tetragonal SnCuO2 (P4mm, #99), free-standing 2D crystal, 4 ML by r2SCAN+SOC (remark: doubtful) → density of states within about 0.2 eV of the Fermi level 0.275 states/eV per atom
monoclinic MgPb4SnS6 (P2/m, #10), (110) facet, 7.2 Å slab by GGA-PBE → ionization potential 5.07 eV
rhombohedral PbSnSTe (R3m, #160), Te_Sn^{0} center, 28-atom supercell, referenced to the pure elements by r2SCAN+rVV10 (remark: doubtful: it includes the strain energy of another functional's geometry) → formation energy 1.57 eV
hexagonal NiCu (P-6m2, #187), (11-20) facet, 4.9 Å slab by GGA-PBEsol → work function 4.60 eV
rock salt AlAs (Fm-3m, #225), (001) facet, 13.1 Å slab by GGA-PBEsol → mean distance to the nearest neighbour 2.582 Å, distance between the film's outermost nuclei 10.76 Å, shortest distance between two atoms 2.541 Å
trigonal ordered AlP0.5As0.5 (P3m1, #156), (11-20) facet, 7.9 Å slab by GGA-PBE → ionization potential 5.66 eV
trigonal Sc2InN3 (P-3m1, #164), (10-10) facet, 11.3 Å slab by GGA-PBEsol → ionization potential 3.79 eV
zinc blende TaC, (110) facet, 10.1 Å slab by PW91 → density of states within about 0.2 eV of the Fermi level 0.412 states/eV per atom
Hf3ZrC2N2 (Pmm2), neutral Hf vacancy (site 3 of 3), 32-atom cell by r2SCAN+rVV10 → density of states within about 0.4 eV of the Fermi level 0.147 states/eV per atom
monoclinic ZrSiN2O (Cc, #9), (010) facet, 5.7 Å slab by GGA-PBE → mean distance to the nearest neighbour 1.715 Å, distance between the film's outermost nuclei 4.721 Å, shortest distance between two atoms 1.616 Å
orthorhombic LiMg14Zr (Amm2, #38), V_Mg^{0} center (site 1 of 7), 32 atoms per supercell by r²SCAN → density of states within about 0.4 eV of the Fermi level 0.459 states/eV per atom
monoclinic Fe5Ni3B4 (Pm, #6) by LDA (remark: doubtful: it includes the strain energy of another functional's geometry) → formation energy -0.31 eV per atom
orthorhombic ordered Si0.5Ge0.5O2 (C2221, #20) by GGA-PBE (remark: doubtful) → mean distance to the nearest neighbour 1.655 Å, mean distance from Ge to its 4 nearest neighbours 1.754 Å
β-GaSe, free-standing 2D crystal, 1L nanosheet by PBE+D3(BJ) → ionization potential 5.86 eV [experiment: GaSe (phase not stated): ionisation energy 5.4 eV]
tetragonal PtCoAl (I4mm, #107), (100) facet, 6.9 Å slab by LDA → net magnetic moment 0.39 μB per atom
LuTlAsCl (R3m), sheet, 2 layers by PBEsol+D3(BJ) (remark: doubtful) → ionization potential 5.07 eV